First-principles data

With vdW-DF-C09, we obtain for IrAsO4 (space group I41md) a magnetic moment of 0.03 μB/atom.